Relaxed structures from a DFT study of the reaction La-O-H* + ZrCl4 → La-O-ZrCl3* + HCl (next cycle's ligand exchange; following O-H* + LaCp3 → O-La(C5H5)2* + CpH and then O-La(C5H5)2* + H2O → O-La(C5H5)(OH)* + CpH and then O-La(C5H5)(OH)* + H2O → O-La(OH)2* + CpH; the grafted La is bonded to two O and two OH of the surface) on α-cristobalite SiO2(101) with 4.9 single silanols per nm²

They can include metastable forms, forms that only their symmetry keeps from distorting, and reference structures, such as a clean host or a free molecule. Many lattices were held, and may come from another functional. Learned potentials proposed many of the starting structures, and made any amorphous part.

A slab (4 Cl, 17 H, 1 La, 66 O, 32 Si and 1 Zr atoms), relaxed in r2SCAN+rVV10 with the first 40 atoms held:
121
Lattice="12.8567 0 0 -2.0524 12.6918 0 0 0 25" pbc="T T F"
H 7.08 2.814 6
H 3.353 5.987 6
H -0.375 9.16 6
H 8.755 12.333 6
H 1.73 0.184 6.474
H 10.859 3.357 6.474
H 7.132 6.53 6.474
H 3.405 9.703 6.474
O 5.86 1.102 7.332
O 2.133 4.275 7.332
O 11.262 7.448 7.332
O 7.535 10.621 7.332
Si 6.589 2.542 7.355
Si 2.862 5.715 7.355
Si -0.866 8.888 7.355
Si 8.264 12.061 7.355
Si 2.254 0.294 7.843
O 9.266 0.518 7.774
Si 11.383 3.467 7.843
O 5.539 3.691 7.774
Si 7.656 6.64 7.843
O 1.812 6.864 7.774
Si 3.929 9.813 7.843
O 10.942 10.037 7.774
O 0 2.816 7.898
O 9.129 5.989 7.898
O 5.402 9.162 7.898
O 1.675 12.335 7.898
Si 5.232 0.017 8.345
O 2.383 1.84 8.29
Si 1.505 3.19 8.345
O 11.512 5.013 8.29
Si 10.634 6.363 8.345
O 7.785 8.186 8.29
Si 6.907 9.536 8.345
O 4.058 11.358 8.29
O 7.806 2.577 8.414
O 4.078 5.75 8.414
O 0.351 8.923 8.414
O 9.48 12.096 8.414
Si 9.108 1.723 8.847
Si 5.38 4.895 8.846
O 10.409 2.677 8.866
O 6.68 5.853 8.863
Si 1.65 8.063 8.854
O 2.951 9.022 8.867
Si 10.777 11.237 8.852
O -0.772 12.188 8.868
O 5.264 0.623 9.845
O 1.538 3.799 9.843
O 10.658 7.017 9.817
O 6.906 10.179 9.828
O 8.924 1.151 10.347
O 5.198 4.3 10.328
O 1.45 7.479 10.347
O 10.544 10.662 10.344
O 0.055 2.14 11.241
O 9.169 5.365 11.209
Si 4.527 0.434 11.263
Si 0.869 3.546 11.29
Si 9.974 6.77 11.252
O 5.412 8.56 11.264
Si 6.236 9.948 11.274
O 1.697 11.703 11.269
O 3.563 1.678 11.563
O -0.152 4.764 11.601
O 8.96 7.982 11.582
O 5.238 11.186 11.611
Si 9.405 1.4 11.873
Si 5.657 4.553 11.859
Si 1.916 7.68 11.887
Si 11.022 10.849 11.879
O 7.126 3.926 12.12
O 3.388 7.076 12.131
O -0.371 10.198 12.077
O 10.847 0.747 12.157
O 9.526 2.963 12.238
O 5.801 6.128 12.184
O 2.012 9.252 12.258
Si 1.161 10.616 12.349
O -1.689 12.409 12.271
O 5.667 0.425 12.45
Si 12.404 1.106 12.387
Si 8.666 4.328 12.357
O 11.133 6.761 12.379
Si 4.931 7.474 12.381
O 7.394 9.957 12.402
O 1.977 3.525 12.467
Si -0.405 5.891 12.739
Si 5.019 12.33 12.717
O 8.307 0.66 12.813
Si 3.364 2.733 12.815
O 4.57 3.827 12.79
O 0.862 6.895 12.833
Si 8.71 9.078 12.751
O 9.977 10.082 12.845
O 8.902 5.018 13.817
O 1.393 11.344 13.783
O -0.232 1.78 13.854
O 5.123 8.091 13.866
H 0.661 1.709 14.217
O 3.332 1.956 14.198
H 9.809 4.965 14.156
O -0.776 5.178 14.156
H 6.025 8.156 14.209
O 8.368 8.329 14.152
O 4.683 11.745 14.208
H -0.39 4.313 14.334
H 8.691 7.426 14.267
H 1.063 11.086 14.686
H 5.375 11.305 14.741
La 4.715 0.431 15.224
Cl 6.223 3.232 15.287
H 7.376 2.9 15.809
Cl 6.9 10.903 16.215
O 1.293 11.742 16.258
Cl 9.281 2.12 16.495
O 6.432 0.395 16.872
H 1.058 11.302 17.077
Zr 8.167 0.175 17.376
Cl 6.258 12.688 19.725

A slab (4 Cl, 17 H, 1 La, 66 O, 32 Si and 1 Zr atoms), relaxed in r2SCAN+rVV10 with the first 40 atoms held:
121
Lattice="12.8567 0 0 -2.0524 12.6918 0 0 0 25" pbc="T T F"
H 7.08 2.814 6
H 3.353 5.987 6
H -0.375 9.16 6
H 8.755 12.333 6
H 1.73 0.184 6.474
H 10.859 3.357 6.474
H 7.132 6.53 6.474
H 3.405 9.703 6.474
O 5.86 1.102 7.332
O 2.133 4.275 7.332
O 11.262 7.448 7.332
O 7.535 10.621 7.332
Si 6.589 2.542 7.355
Si 2.862 5.715 7.355
Si -0.866 8.888 7.355
Si 8.264 12.061 7.355
Si 2.254 0.294 7.843
O 9.266 0.518 7.774
Si 11.383 3.467 7.843
O 5.539 3.691 7.774
Si 7.656 6.64 7.843
O 1.812 6.864 7.774
Si 3.929 9.813 7.843
O 10.942 10.037 7.774
O 0 2.816 7.898
O 9.129 5.989 7.898
O 5.402 9.162 7.898
O 1.675 12.335 7.898
Si 5.232 0.017 8.345
O 2.383 1.84 8.29
Si 1.505 3.19 8.345
O 11.512 5.013 8.29
Si 10.634 6.363 8.345
O 7.785 8.186 8.29
Si 6.907 9.536 8.345
O 4.058 11.358 8.29
O 7.806 2.577 8.414
O 4.078 5.75 8.414
O 0.351 8.923 8.414
O 9.48 12.096 8.414
Si 5.376 4.895 8.849
Si 9.106 1.722 8.853
O 10.41 2.671 8.868
O 6.681 5.847 8.864
Si 1.651 8.065 8.85
O 2.952 9.025 8.866
Si 10.776 11.236 8.853
O -0.771 12.185 8.868
O 5.299 0.617 9.844
O 1.519 3.796 9.845
O 10.683 7.007 9.82
O 6.929 10.186 9.823
O 5.149 4.333 10.341
O 1.467 7.483 10.342
O 10.534 10.658 10.341
O 8.9 1.171 10.363
O 9.2 5.325 11.168
O 5.474 8.499 11.214
O 1.697 11.715 11.249
Si 4.554 0.427 11.255
O 0.073 2.125 11.27
Si 0.873 3.541 11.305
Si 10.016 6.727 11.259
Si 6.278 9.9 11.263
O 3.607 1.683 11.534
O -0.142 4.751 11.649
O 8.986 7.929 11.589
O 5.248 11.111 11.617
Si 9.384 1.389 11.893
Si 5.65 4.531 11.867
Si 1.938 7.698 11.875
Si 11.025 10.832 11.874
O 7.12 3.877 12.027
O -0.356 10.193 12.036
O 10.831 0.736 12.139
O 3.414 7.097 12.12
O 2.05 9.274 12.238
O 9.485 2.941 12.319
Si 8.644 4.328 12.318
O 5.803 6.094 12.26
Si 1.168 10.619 12.323
O -1.709 12.389 12.281
Si 12.388 1.09 12.4
O 2.017 3.524 12.446
O 11.161 6.707 12.394
Si 4.96 7.466 12.366
O 7.43 9.913 12.392
O 5.691 0.384 12.452
Si 5.024 12.25 12.719
O 8.294 0.611 12.836
Si 3.378 2.712 12.798
O 4.617 3.77 12.835
Si -0.348 5.891 12.792
O 0.885 6.94 12.823
Si 8.742 9.026 12.755
O 10.004 10.036 12.845
O 8.832 5.161 13.698
O 5.175 8.193 13.812
O 1.382 11.343 13.763
O 12.544 1.748 13.875
H 0.582 1.854 14.223
O 3.301 1.881 14.15
H 8.693 7.364 14.247
H 6.054 8.089 14.208
O 8.389 8.279 14.153
O 4.729 11.606 14.204
O -0.449 5.261 14.273
H 4.833 10.649 14.311
H 11.954 4.422 14.397
H 8.953 4.654 14.521
H 1.289 10.95 14.675
H 7.681 1.427 14.847
La 4.703 0.456 15.171
O 6.917 1.612 15.412
Cl 9.479 3.117 15.949
O 1.771 11.433 16.244
Cl 6.586 5.226 16.282
Zr 7.212 3.035 16.858
H 1.539 10.927 17.025
Cl 4.895 2.258 17.45
Cl 7.955 2.708 19.059

A slab (4 Cl, 17 H, 1 La, 66 O, 32 Si and 1 Zr atoms), relaxed in r2SCAN+rVV10 with the first 40 atoms held:
121
Lattice="12.8567 0 0 -2.0524 12.6918 0 0 0 25" pbc="T T F"
H 7.08 2.814 6
H 3.353 5.987 6
H -0.375 9.16 6
H 8.755 12.333 6
H 1.73 0.184 6.474
H 10.859 3.357 6.474
H 7.132 6.53 6.474
H 3.405 9.703 6.474
O 5.86 1.102 7.332
O 2.133 4.275 7.332
O 11.262 7.448 7.332
O 7.535 10.621 7.332
Si 6.589 2.542 7.355
Si 2.862 5.715 7.355
Si -0.866 8.888 7.355
Si 8.264 12.061 7.355
Si 2.254 0.294 7.843
O 9.266 0.518 7.774
Si 11.383 3.467 7.843
O 5.539 3.691 7.774
Si 7.656 6.64 7.843
O 1.812 6.864 7.774
Si 3.929 9.813 7.843
O 10.942 10.037 7.774
O 0 2.816 7.898
O 9.129 5.989 7.898
O 5.402 9.162 7.898
O 1.675 12.335 7.898
Si 5.232 0.017 8.345
O 2.383 1.84 8.29
Si 1.505 3.19 8.345
O 11.512 5.013 8.29
Si 10.634 6.363 8.345
O 7.785 8.186 8.29
Si 6.907 9.536 8.345
O 4.058 11.358 8.29
O 7.806 2.577 8.414
O 4.078 5.75 8.414
O 0.351 8.923 8.414
O 9.48 12.096 8.414
Si 9.106 1.723 8.843
Si 5.379 4.893 8.85
O 10.41 2.672 8.867
O 6.679 5.85 8.865
Si 1.65 8.062 8.854
O 2.951 9.023 8.867
Si 10.777 11.238 8.853
O -0.771 12.187 8.868
O 5.296 0.616 9.845
O 1.536 3.793 9.841
O 10.673 7.037 9.807
O 6.892 10.187 9.829
O 8.882 1.155 10.336
O 5.201 4.297 10.339
O 1.463 7.465 10.342
O 10.545 10.673 10.348
O 9.253 5.333 11.169
Si 10.015 6.762 11.248
Si 4.557 0.44 11.261
O 0.098 2.176 11.348
Si 0.911 3.579 11.314
O 5.45 8.543 11.275
Si 6.256 9.941 11.291
O 1.702 11.726 11.272
O 3.619 1.711 11.526
O -0.097 4.808 11.613
O 8.97 7.943 11.599
O 5.252 11.157 11.687
Si 9.427 1.38 11.842
Si 5.705 4.535 11.858
Si 1.952 7.682 11.873
Si 11.034 10.854 11.881
O 10.866 0.693 12.023
O -0.354 10.198 12.049
O 7.179 3.901 12.094
O 3.423 7.07 12.111
O 9.572 2.939 12.228
O 5.839 6.107 12.191
O 2.053 9.264 12.203
Si 8.727 4.315 12.315
Si 1.176 10.607 12.32
O -1.69 12.403 12.308
Si 12.39 1.096 12.422
O 2.075 3.599 12.434
O 11.177 6.774 12.368
Si 4.965 7.453 12.384
O 7.435 9.949 12.396
O 5.68 0.401 12.465
O 8.341 0.658 12.812
Si 3.406 2.738 12.793
Si -0.355 5.923 12.762
O 0.91 6.927 12.85
Si 8.739 9.059 12.753
O 10.014 10.05 12.843
Si 5.045 12.34 12.755
O 4.677 3.783 12.85
O 9.032 5.096 13.709
O 1.407 11.284 13.786
O 12.514 1.634 13.937
O 5.154 8.052 13.875
O 3.352 1.927 14.148
H -0.338 2.577 14.131
O -0.605 5.192 14.19
H 6.046 8.041 14.246
O 8.387 8.344 14.17
H 8.795 7.488 14.347
O 4.734 11.824 14.286
H 11.32 5.113 14.436
H 8.463 4.945 14.487
H 0.956 11.056 14.633
H 5.44 3.281 14.876
H 5.462 11.605 14.878
La 4.6 0.41 15.214
O 5.801 2.605 15.472
Cl 9.45 2.54 16.017
Cl 7.14 5.267 16.098
O 1.143 11.839 16.303
Zr 7.264 2.931 16.817
H 0.517 11.644 17.003
Cl 6.769 0.495 17.275
Cl 6.943 3.46 19.082

A slab (4 Cl, 17 H, 1 La, 66 O, 32 Si and 1 Zr atoms), relaxed in r2SCAN+rVV10 with the first 40 atoms held:
121
Lattice="12.8567 0 0 -2.0524 12.6918 0 0 0 25" pbc="T T F"
H 7.08 2.814 6
H 3.353 5.987 6
H -0.375 9.16 6
H 8.755 12.333 6
H 1.73 0.184 6.474
H 10.859 3.357 6.474
H 7.132 6.53 6.474
H 3.405 9.703 6.474
O 5.86 1.102 7.332
O 2.133 4.275 7.332
O 11.262 7.448 7.332
O 7.535 10.621 7.332
Si 6.589 2.542 7.355
Si 2.862 5.715 7.355
Si -0.866 8.888 7.355
Si 8.264 12.061 7.355
Si 2.254 0.294 7.843
O 9.266 0.518 7.774
Si 11.383 3.467 7.843
O 5.539 3.691 7.774
Si 7.656 6.64 7.843
O 1.812 6.864 7.774
Si 3.929 9.813 7.843
O 10.942 10.037 7.774
O 0 2.816 7.898
O 9.129 5.989 7.898
O 5.402 9.162 7.898
O 1.675 12.335 7.898
Si 5.232 0.017 8.345
O 2.383 1.84 8.29
Si 1.505 3.19 8.345
O 11.512 5.013 8.29
Si 10.634 6.363 8.345
O 7.785 8.186 8.29
Si 6.907 9.536 8.345
O 4.058 11.358 8.29
O 7.806 2.577 8.414
O 4.078 5.75 8.414
O 0.351 8.923 8.414
O 9.48 12.096 8.414
Si 9.109 1.724 8.848
Si 5.375 4.893 8.85
Si 1.648 8.064 8.848
O 10.411 2.675 8.866
O 6.679 5.846 8.866
O 2.952 9.022 8.867
Si 10.779 11.237 8.85
O -0.77 12.188 8.866
O 5.312 0.612 9.845
O 1.535 3.83 9.824
O 10.67 7.005 9.823
O 6.898 10.153 9.846
O 5.158 4.304 10.338
O 1.424 7.476 10.33
O 10.561 10.664 10.342
O 8.928 1.171 10.357
O 0.107 2.138 11.222
O 9.175 5.357 11.199
Si 4.578 0.42 11.26
Si 0.879 3.565 11.272
Si 10.014 6.748 11.273
O 5.447 8.53 11.324
Si 6.29 9.907 11.322
O 1.749 11.694 11.28
O 3.608 1.671 11.508
O -0.152 4.755 11.62
O 9.007 7.963 11.614
O 5.285 11.138 11.697
Si 9.433 1.409 11.877
Si 5.664 4.508 11.859
Si 1.933 7.66 11.854
Si 11.06 10.856 11.869
O 3.4 7.017 12.021
O -0.329 10.199 12.048
O 10.884 0.761 12.125
O 7.133 3.86 12.053
O 2.068 9.233 12.228
O 9.535 2.965 12.285
Si 8.66 4.327 12.336
O 5.791 6.066 12.251
Si 1.205 10.586 12.33
O -1.644 12.418 12.254
Si 12.442 1.112 12.369
O 2.036 3.566 12.4
O 11.171 6.716 12.394
Si 4.921 7.423 12.389
O 7.462 9.916 12.429
O 5.706 0.409 12.463
O 8.351 0.65 12.822
Si 3.349 2.693 12.765
O 4.632 3.73 12.846
Si -0.354 5.877 12.782
O 0.888 6.917 12.825
Si 8.793 9.054 12.797
O 10.029 10.102 12.846
Si 5.063 12.323 12.752
O 8.858 5.129 13.728
O -0.216 1.798 13.831
O 1.436 11.288 13.791
O 5.076 8.066 13.866
O 3.212 1.868 14.111
H 0.682 1.791 14.191
O -0.488 5.194 14.238
O 8.614 8.347 14.234
H -0.658 4.247 14.282
H 8.655 7.383 14.277
O 4.725 11.801 14.279
H 5.313 3.36 14.563
H 8.938 4.659 14.573
H 5.391 7.49 14.575
H 1.059 10.976 14.637
H 5.365 11.264 14.757
La 4.665 0.478 15.185
O 5.665 2.783 15.267
Cl 6.406 5.689 15.889
O 1.362 11.866 16.377
Cl 9.113 3.452 16.483
Zr 6.749 3.472 16.801
H 0.952 11.575 17.194
Cl 6.648 0.985 17.33
Cl 5.818 3.963 18.902
